Simulation summary

With HSE06, we obtain for Ni3VSe4 in P-43m, #215 (remark: doubtful: the run may have ended in a false, metastable or unconverged electronic or spin state) a softest optical mode frequency at q = 0 (negative if unstable) of -525.9 cm^-1.

With GGA-PBEsol, we obtain for AlIn2P2As in P3m1, #156 a softest optical mode frequency at q = 0 (negative if unstable) of 48.32 cm^-1.

Calculations on HgCd2S2Te in Imm2, #44 (ε_biax = -1.5% in the (010) plane) with PET-OMat-S (machine-learned potential) yield a softest optical mode frequency at q = 0 (negative if unstable) of 25.86 cm^-1.

Calculations on Cd2STe in Pmn2_1, #31 (under 1.5 GPa pressure) with GGA-PBEsol yield a softest optical mode frequency at q = 0 (negative if unstable) of 28.30 cm^-1.

Calculations on AuGaSe2 in P42/m (+1% biaxial strain in the (110) plane) with HSE06 yield a softest optical mode frequency at q = 0 (negative if unstable) of 43.76 cm^-1.

Calculations on LaFClI in R3m, #160 (+1.5% biaxial (0001) strain at constant perpendicular cell length) with PET-MAD-S 1.6+D3(BJ) (machine-learned potential) yield a softest optical mode frequency at q = 0 (negative if unstable) of 74.89 cm^-1.

Calculations on CuMoNbTi in F-43m, #216 (ε_biax = +0.5% in the (001) plane) with r²SCAN yield a softest optical mode frequency at q = 0 (negative if unstable) of 171.0 cm^-1.

Calculations on RhTeS2 in C2/m, #12 (ε_biax = +1.6% in the (001) plane) with HISS yield a softest optical mode frequency at q = 0 (negative if unstable) of -36.30 cm^-1.

Calculations on BeHg2CdS4 in Cm, #8 with MACE-MPA-0 (machine-learned potential) yield a softest optical mode frequency at q = 0 (negative if unstable) of 23.91 cm^-1.

Calculations on ZnIr2Ge in P4/mmm, #123 with GGA-PBEsol yield a softest optical mode frequency at q = 0 (negative if unstable) of 84.08 cm^-1, a phonon-limited basal-plane resistivity at 300 K of 9.989 μΩ cm, a phonon contribution to the c-axis resistivity at 300 K of 13.21 μΩ cm, a dimensionless electron–phonon coupling λ_el-ph of 0.190 and a conduction-electron mean free path at 300 K of 20.17 nm.

With GGA-PBEsol, we obtain for GaTlLi2Se4 in I-4, #82 a softest optical mode frequency at q = 0 (negative if unstable) of 51.68 cm^-1, a one-third of the trace of the high-frequency dielectric tensor of 7.094 and a long-wavelength index of refraction (isotropic average) of 2.663.

With r²SCAN, we obtain for Ti2In in Cmcm (-2.25% biaxial strain in the (001) plane) a softest optical mode frequency at q = 0 (negative if unstable) of 20.34 cm^-1.

With rVV10, we obtain for TaS2 in R-3m (-2.4% biaxial strain in the (0001) plane, other dimensions held) a softest optical mode frequency at q = 0 (negative if unstable) of 217.1 cm^-1.

With PET-OMat-S (machine-learned potential), we obtain for Al3In2P5 in R3m, #160 a softest optical mode frequency at q = 0 (negative if unstable) of 43.28 cm^-1, an orientation-averaged phonon thermal conductivity at 300 K of 28.23 W/(m·K), a phonon thermal conductivity κ_ph in the plane normal to c at 300 K of 34.80 W/(m·K), a c-axis lattice thermal conductivity at 300 K of 15.09 W/(m·K) and a mean phonon thermal conductivity κ_ph at 300 K, excluding phonon-isotope scattering of 28.30 W/(m·K).

Calculations on magnesium orthostannate in C2/m, #12 with r²SCAN+D3(BJ) yield a softest optical mode frequency at q = 0 (negative if unstable) of 173.9 cm^-1, a one-third of the trace of the high-frequency dielectric tensor of 3.123 and a long-wavelength index of refraction (isotropic average) of 1.767.

Calculations on AlFe2Zr2 in Immm, #71 with HSE12 yield a softest optical mode frequency at q = 0 (negative if unstable) of 142.5 cm^-1.